Crystal; Symmetry; System; Method; Remark; Result
4H-SiC; P63mc; Au interstitial (Au_i), in its lowest form at each charge; r²SCAN; not checked against measurements; "Ω_rel for q = +1 with EF at the valence-band maximum 18.2 Å^3; relaxation volume for q = +1, EF at the CBM 18.6 Å^3; slope of defect formation energy vs. (001) biaxial tensile strain, charge state +1, Fermi level at VBM -497 meV/%; dE_f/dε for uniaxial stress ∥ [100] (ε > 0 in tension, q = +1, EF = E_VBM, min. over orientations) -203 meV/%; strain coefficient of the formation energy (tension positive) for uniaxial loading along [100] with free lateral relaxation, most positive over orientations, charge +1, Fermi level at EV -197 meV/%"
diamond-cubic Ge; Fd-3m; In interstitial (In_i), in the lowest form on its migration path; GGA-PBEsol; "a rival form or path lies close; the same calculation in r2SCAN missed its lab check"; "Ω_rel for q = +1 with EF at the valence-band maximum 29.4 Å^3; relaxation volume for q = +1, EF at the CBM 36.5 Å^3"
alpha-MoSi2; I4/mmm; Ti on Mo's site; GGA-PBEsol; not checked against measurements; "relaxation volume ΔV_rel 1.1 Å^3; slope of the defect formation energy versus biaxial strain in the (001) plane (tensile positive) 27 meV/%; ∂E_form/∂ε for [100] uniaxial loading with free lateral relaxation, tensile strain positive 10 meV/%"
Ag; Fm-3m; Co at a substitutional site (Co_Ag); GGA-PBEsol; this method missed its lab check; "relaxation volume ΔV_rel -5.4 Å^3; slope of the defect formation energy versus biaxial strain in the (111) plane (tensile positive) 45 meV/%; ∂E_form/∂ε for [100] uniaxial loading with free lateral relaxation, tensile strain positive 6 meV/%"
Si-I; -; Nb interstitial (Nb_i), in its lowest form at each charge; DD-r2SCAN; -; "Ω_rel for q = +2 with EF at the valence-band maximum 12.4 Å^3; relaxation volume for q = +2, EF at the CBM 7.0 Å^3; slope of defect formation energy vs. (001) biaxial tensile strain, charge state +2, Fermi level at VBM -97 meV/%; strain coefficient of the formation energy for uniaxial stress along [110], tension positive, charge state q = +2, EF = VBM -45 meV/%"
TiAl3; I4/mmm; Al self-interstitial (Al_i), Al-Al dumbbell on Al's site, oriented about ⟨001⟩, D022 structure; r²SCAN; -; Ω_rel (supercell size: 108 sites) 22.0 Å^3
hcp Ru; P63/mmc; vacancy of Ru; RPBE; the same calculation in PBEsol missed its lab check; "relaxation volume ΔV_rel -4.2 Å^3; slope of the defect formation energy versus biaxial strain in the (001) plane (tensile positive) 109 meV/%; ∂E_form/∂ε for [100] uniaxial loading with free lateral relaxation, tensile strain positive 41 meV/%"
rocksalt MgO; -; defect pair of an O vacancy defect and a Na-on-Mg substitution (Vac_O–Na_Mg), in its lowest form at each charge; DD-r2SCAN; not checked against measurements; "Ω_rel for q = -1 with EF at the valence-band maximum 7.3 Å^3; relaxation volume for q = -1, EF at the CBM -3.1 Å^3; min. slope of formation energy vs. (001) biaxial tensile strain across orientational variants of the defect, q = -1, EF = VBM -140 meV/%; maximum dE_f/dε over defect orientations for biaxial tensile strain in the (001) plane, q = -1, EF at the VBM -102 meV/%; dE_f/dε for uniaxial stress ∥ [110] (ε > 0 in tension, q = -1, EF = E_VBM, min. over orientations) -66 meV/%; strain coefficient of the formation energy (tension positive) for uniaxial loading along [110] with free lateral relaxation, most positive over orientations, charge -1, Fermi level at EV -48 meV/%"
bixbyite In2O3; Ia-3; interstitial Cl, in the lowest form on its migration path; HSE06; "a rival form or path lies close; not checked against measurements"; "Ω_rel for q = +1 with EF at the valence-band maximum 20.6 Å^3; relaxation volume for q = +1, EF at the CBM 26.6 Å^3"
monoclinic HfO2; P21/c; defect pair of a N-on-O substitution and a Mg-on-Hf substitution (N_O–Mg_Hf), in its lowest form at each charge; DD-r2SCAN; not checked against measurements; "Ω_rel for q = +2 with EF at the valence-band maximum 3.8 Å^3; relaxation volume for q = +2, EF at the CBM 6.3 Å^3"
baddeleyite (ZrO2); -; Ca-on-Zr substitution (Ca_Zr), in its lowest form at each charge; DD-r2SCAN; not checked against measurements; "Ω_rel for q = -2 with EF at the valence-band maximum 9.3 Å^3; relaxation volume for q = -2, EF at the CBM 8.7 Å^3; slope of defect formation energy vs. (001) biaxial tensile strain, charge state -2, Fermi level at VBM -209 meV/%; strain coefficient of the formation energy for uniaxial stress along [100], tension positive, charge state q = -2, EF = VBM -125 meV/%"
wurtzite AlN; P63mc; Mo-on-Al substitution (Mo_Al), in its lowest form at each charge; r²SCAN; not checked against measurements; "Ω_rel for q = -1 with EF at the valence-band maximum 9.3 Å^3; relaxation volume for q = -1, EF at the CBM 2.5 Å^3; slope of defect formation energy vs. (001) biaxial tensile strain, charge state -1, Fermi level at VBM -322 meV/%; dE_f/dε for uniaxial stress ∥ [100] (ε > 0 in tension, q = -1, EF = E_VBM, min. over orientations) -124 meV/%; strain coefficient of the formation energy (tension positive) for uniaxial loading along [100] with free lateral relaxation, most positive over orientations, charge -1, Fermi level at EV -110 meV/%"
Mo; Im-3m; N interstitial (N_i), in the lowest form on its migration path; GGA-PBEsol; this method missed its lab check; relaxation volume ΔV_rel 7.4 Å^3
rocksalt ZrN; Fm-3m; Cl-on-N substitution (Cl_N); RPBE; not checked against measurements; "relaxation volume ΔV_rel 12.6 Å^3; slope of the defect formation energy versus biaxial strain in the (001) plane (tensile positive) -291 meV/%; ∂E_form/∂ε for [100] uniaxial loading with free lateral relaxation, tensile strain positive -120 meV/%"
cubic diamond (C); -; Hf interstitial (Hf_i), in the lowest form on its migration path; r²SCAN; "a rival form or path lies close; this method missed its lab check"; defect relaxation volume for q = 0 26.8 Å^3
NiSi; Pnma; Ga-on-Si substitution (Ga_Si); r²SCAN; -; "Ω_rel (supercell size: 192 sites) 2.1 Å^3; minimum interatomic distance between the defect atom and Ni 2.35 angstrom; displacement of the Ga defect atom from its site center 0.06 angstrom; Q_Bader(Ga), defect atom 0.44 e"